Computed values

compound & case & method & remark & reaction energy (each species adsorbed separately) [eV] \\
\hline
bond scission of adsorbed HCOOH that gives CHOH* and O* on ruthenium (0001) & - & r²SCAN+rVV10//rev-vdW-DF2 & not checked against measurements & -0.76 \\
H$_2$(ads) → 2 H(ads) on Mo(110) with 7.1 preadsorbed F atoms per nm² & 1.12 nm² cell & RPBE//rev-vdW-DF2 & not checked against measurements; the layer rearranges into a higher form than its reference, and a lower one may exist & -0.73 \\